Simulation summary

According to SevenNet-l3i5 (machine-learned potential), AuIn2 in I4/mcm (remark: doubtful: it relaxed to a cell whose proportions differ from the given one's by over 8%; without LO-TO splitting) has a highest zone-center phonon frequency of 119 cm-1. According to PET-MAD-S 1.6 (machine-learned potential), Ag2HgSiSe4 in I-42m (remark: without LO-TO splitting) has a highest zone-center phonon frequency of 396 cm-1. According to DFT (r2SCAN), KTlO2 in P-3m1 (remark: without LO-TO splitting) has a highest zone-center phonon frequency of 427 cm-1. At the MACE-MPA-0 (machine-learned potential) level, SrCa2Zn2 in Cmmm (remark: without LO-TO splitting) shows a highest zone-center phonon frequency of 156 cm-1.